Calculated properties

HSE06 on r2SCAN geometries predicts that a Ga atom (neighbours O at 1.87, 1.88 and 1.90 Å; nearest metal Ga at 2.99 Å; 1.87 Å from the defect) with the most spin in its sphere at an O vacancy (charge +1; the missing O was bonded to 3 Ga; nearest metals Ga at 1.9 Å, Ga at 2.2 Å, Ga at 2.3 Å, Ga at 3.3 Å and Ga at 3.4 Å) in am-Ga₂O₃ (remark: not checked against measurements; a learned potential made the glass; this method's Ga and In couplings were 30 to 70% too small in two measured radicals; the isotropic part lacks core polarization; this form is never the stable one in HSE06) has an isotropic hyperfine parameter for ⁶⁹Ga of 3137 MHz, a ⁶⁹Ga hyperfine tensor principal component with the smallest absolute value of 3058 MHz, a principal ⁶⁹Ga hyperfine coupling constant of intermediate magnitude of 3059 MHz and a principal ⁶⁹Ga hyperfine coupling constant of largest magnitude of 3295 MHz.